We ran ωB97M-V//ωB97X-D3(BJ) on O⁺ elimination from FCO⁺ in vacuum to yield CF (remark: not checked against measurements) and found that its ΔE_diss(0 K) is 11.33 eV. When an antiparallel bilayer of GaS on H-MoTe2 in AbA AccA stacking (stacking listed bottom to top, anions in uppercase, layers strained to a common in-plane lattice constant) is calculated with rev-vdW-DF2 (remark: not checked against measurements), the electrostatic potential step Δφ across the slab (vacuum above minus below) is 7.7 mV.